Simulation summary

formula; space group; theory; remark; theoretical band gap [eV]
NaAu2Cl3; I4/mmm; MS0; doubtful: it relaxed to a cell whose proportions differ from the given one's by over 8%; 1.48